Computed values

formula; space group; method; result
Zn₃HfSnO₇; No. 107; MACE-MPA-0 (machine-learned potential); heat of formation -1.63 eV atom⁻¹
Pb₄HgSeTe₄; No. 107; DFT-PBEsol; volume per atom 31.2 Å³/atom